Formula & Space group & Method & Result \\
\hline
MnO6Os2 & C2/m & r2SCAN+U & density 8.92 g/cm³ \\
Gd3CHSe2 & P63/mmc & DFT (PBE) & density 7.85 g/cm³; energy above competing phases 19 meV/atom; cohesive energy 5.02 eV/atom \\